| Formula | Symmetry | Method | Result |
|---|---|---|---|
| MoIrPt | Imm2 | r²SCAN | plasma energy 6.44 eV; Fermi velocity v_F (rms) 6.32 ×10⁵ m/s; λ × ρ_0 8.06 ×10⁻¹⁶ Ω m²; min. plasma freq. 4.21 eV; largest intraband plasma frequency 8.55 eV; ρ_0λ along the best axis 4.54 ×10⁻¹⁶ Ω m² |
| Sr2MgZn3Ga4 | P-4m2 | r²SCAN | Re(ε) at 633 nm -4.3; imaginary dielectric function ε_2(633 nm) 13 |
| BaPd2Ge | Pmmn | r²SCAN | ρλ along the worst axis 243 ×10⁻¹⁶ Ω m² |
| TlMoCl6 | R-3m | r2SCAN+U+rVV10 | effective mass of electrons in the (001) plane 4.1 m_e; electron effective mass along the c axis 4.9 m_e |
| In5Se5Cl | P2_1/m | r2SCAN+rVV10 | electron density-of-states effective mass 0.90 m_e; N_c at 300 K 2.1e+19 per cm³; energy separation to the next conduction band 0.02 eV; effective hole mass 0.92 m_e; m*_DOS,h 1.3 m_e; effective DOS N_v (T = 300 K) 3.8e+19 per cm³ |
| Hf2Cu3Ag | P4mm | r²SCAN | mean atomic volume 15.8 Å^3/atom |
| Ca2FeNi3P4 | P-4m2 | r²SCAN | calcium 3d density of states at the Fermi energy per eV per calcium atom 0.18; iron 3d density of states at the Fermi energy per eV per iron atom 0.93; nickel 3d density of states at the Fermi energy per eV per nickel atom 0.51; phosphorus 3p density of states at the Fermi energy per eV per phosphorus atom 0.26 |
| MgCoRhSn | F-43m | r²SCAN | plasma energy 3.39 eV; Fermi velocity v_F (rms) 5.31 ×10⁵ m/s; λ × ρ_0 24.0 ×10⁻¹⁶ Ω m² |